Simulation summary

With rev-vdW-DF2, we obtain for the band of the bend of OH bonded to two Hf (the 3rd highest in wavenumber of 4 such; one mode per cell) at the reacting site before the step O-H* + HfCl4 → O-HfCl3* + HCl on amorphous HfO2 with a surface OH density of 6.7 nm⁻² (1.2 nm² cell) (remark: not checked against measurements; one small patch, and a learned potential made the glass) an out-of-plane IR intensity per cell of 12 km/mol.

Calculations on the silylation channel of the gas-phase NiCl2 + SiHCl3 reaction leading to Ni(SiCl3)Cl + HCl with ωB97X-D3(BJ) (remark: an atom bridges the metal and another atom in the product) yield a ΔS_r(T = 298 K, P = 1 bar) of -11.5 J/(mol K) and a ZPE contribution to the enthalpy of reaction of -5.2 kJ/mol.

Calculations on the etch step (*O)SiF3 + Cl2(g) → *OCl + SiClF3(g) (Cl2 breaking the last Si-O back bond; once the site has reacted with 2 HF) on amorphous SiO2 film surface carrying 4.1 fluorine atoms per nm² (at a site where one Si atom starts bonded to F at 1.56, F at 1.57, F at 1.57, O at 1.60 Å, 1.45 nm² cell) with RPBE//r2SCAN+rVV10 (remark: not checked against measurements; one patch of a glass that a learned potential made; one site of one small amorphous model; the surface is metastable, as it has a lower form) yield an adsorption energy before reaction (negative if bound) of 0.23 eV, a reaction energy from the separated reactants to the separated products of 1.26 eV, a most favorable ΔE_r among the sites examined, with reactants and products both at infinite separation of 0.94 eV and a ΔE from separated reactants to adsorbed products, prior to desorption of 1.63 eV.

Calculations on a freestanding 1.14 nm thick membrane with (001) surface orientation, made of tantalum monophosphide (space group I4_1md) (8 atomic layers, unlike faces with the top one Ta-terminated, with 9 F atoms/nm² adsorbed in an ordered layer on the top face) with PBEsol on rescaled r2SCAN geometries yield a Fermi-level DOS normalized per conductor atom of 0.359 states/(eV atom).

With HSE06 on r2SCAN geometries, we obtain for a Zn atom (bonded to 4 O; 3.87 Å from the defect) at interstitial H (charge -1; as a hydroxyl; nearest metals Zn at 2.4 Å, Zn at 2.5 Å, Zn at 2.6 Å, Zn at 2.6 Å and Ga at 3.2 Å) in amorphous Ga-Zn mixed oxide with a molar Ga-to-Zn ratio of 1:2 (remark: such values missed their lab check; a learned potential made the glass; metals trap two of the electrons, and in HSE06 such forms are almost never as stable as charge +1; includes a lasting rearrangement of the glass) a ⁶⁷Zn C_Q of 27.9 MHz.

With PBEsol on HSE06 geometries, we obtain for F on O's site next to La on Zr's site in HfZrO4 (space group Pc) (polar orthorhombic phase, Hf and Zr in alternate (001) planes, charge +1, spin 1/2, on the O site with 2 Hf and 1 Zr at a mean 2.11 Å, about C1 symmetry, nucleus: Hf with 7 O at 2.01 to 2.33 Å, 2.09 Å from the atom with the most spin) (remark: a lower, rearranged state exists; the isotropic part lacks core polarization) an A_iso(¹⁷⁷Hf) of -16.0 MHz and an axial part (A∥ − A_iso)/2 of the ¹⁷⁷Hf hyperfine tensor of -0.79 MHz.

With rev-vdW-DF2, we obtain for O atom transfer from adsorbed HCO to the Al-terminated Ni2Al3(10-11) surface, leaving CH* a C–O distance in the transition state, breaking bond of 2.28 Å, a TS imaginary mode frequency with a frozen slab (absolute value) of 265 cm^-1, a net QTAIM charge on the adsorbate in the transition state of -2.84 e and a ZPE correction to E_a,fwd of -0.07 eV.

With r2SCAN on r2SCAN+rVV10 geometries, we obtain for an O atom (bonded to S, and to Ru of the surface) of intact adsorbed SO2 on H/Ru(0001) (1 ML, fcc hollow) (coverage 0.99 per nm²) (remark: a bond of the surface opens) a Bader atomic charge q(O) in the electronic ground state of -1.19 e, a QTAIM charge of O in the presence of the core hole, including the hole's charge of -0.77 e and a ΔN_Bader of the adsorbate (core-hole state minus ground state, overestimates charge transfer) of 0.76.